Formula	Space group	Theory	Remark	Result
Y₃Te₂Se	P3̄m1	hybrid DFT (HSE06)	without LO-TO splitting	ω_max(Γ) 204 cm⁻¹
Rb₂ZrCl₆ (rubidium hexachlorozirconate)	R3̄	DFT (r2SCAN)	without LO-TO splitting	ω_max(Γ) 328 cm⁻¹
Hf₂Ti₂CN₃	P3m1	HISS	-	calculated E_g 0.0 eV
Li₂GaAlO₄	I4̄	DFT (PBEsol)	-	effective mass of electrons 0.44 m₀